Calculated properties

Compound; Symmetry; Case; Method; Result
high quartz (silica); -; +1.5% biaxial strain in the (10-10) plane, other dimensions held; PBE+D3(BJ); "energy difference ΔE with respect to the unstrained lattice 5.477 meV per atom; avg. in-plane stress (+ = tension) 4.501 GPa"
WMoSe3Te; P3m1; -1.5% uniaxial strain along [1-100]; rev-vdW-DF2; "energy difference ΔE with respect to the unstrained lattice 2.601 meV per atom; uniaxial stress σ (positive in tension) -2.509 GPa"
CaF2; Fm-3m; +2.4% biaxial strain in the (001) plane; PET-OMat-S+D3(BJ) (machine-learned potential); "energy difference ΔE with respect to the unstrained lattice 8.526 meV per atom; avg. in-plane stress (+ = tension) 4.022 GPa"
Zr5CuSn3; P63/mcm; +3% uniaxial strain along [0001]; PET-OMat-S (machine-learned potential); "energy difference ΔE with respect to the unstrained lattice 8.551 meV per atom; uniaxial stress σ (positive in tension) 4.383 GPa"
ordered WS1.5Se0.5; -; sheet, +1% uniaxial strain in its plane, at right angles to a shortest lattice vector, other dimensions held; Stillinger-Weber (force field); "energy difference ΔE with respect to the unstrained lattice 1.157 meV per atom; uniaxial stress (tension positive) 1.261 N/m"
ordered ZrSn0.5Si0.5O4; I-4m2; +2% biaxial strain in the (001) plane; rigid-ion Morse (force field); "energy difference ΔE with respect to the unstrained lattice 13.34 meV per atom; avg. in-plane stress (+ = tension) 8.487 GPa"
GeBi2Sb2Te7; P-3m1; +1.5% uniaxial strain along [11-20]; DFT-LDA; "energy difference ΔE with respect to the unstrained lattice 1.328 meV per atom; uniaxial stress σ (positive in tension) 0.897 GPa"
Li4TeSeO8; Amm2; -3% biaxial strain in the (001) plane; MACE-MPA-0+D3(BJ) (machine-learned potential); "energy difference ΔE with respect to the unstrained lattice 6.705 meV per atom; avg. in-plane stress (+ = tension) -3.356 GPa"
Ca2CuO2Br2; -; sheet, +2.4% biaxial strain in its plane; PET-OMAD-S (machine-learned potential); "energy difference ΔE with respect to the unstrained lattice 12.32 meV per atom; mean in-plane 2D stress (positive = tensile) 3.682 N/m"
8H-silicon carbide; -; +2% biaxial strain in the (0001) plane, other dimensions held; PET-OMAD-S (machine-learned potential); "energy difference ΔE with respect to the unstrained lattice 14.34 meV per atom; avg. in-plane stress (+ = tension) 10.64 GPa"
YRu3SnSi; P-6m2; +3.6% biaxial strain in the (0001) plane, other dimensions held; PET-OMat-S (machine-learned potential); "energy difference ΔE with respect to the unstrained lattice 40.63 meV per atom; avg. in-plane stress (+ = tension) 9.137 GPa"
h-BN; P63/mmc; -2.4% uniaxial strain along [0001]; DFT-LDA; "energy difference ΔE with respect to the unstrained lattice 0.987 meV per atom; uniaxial stress σ (positive in tension) -0.906 GPa"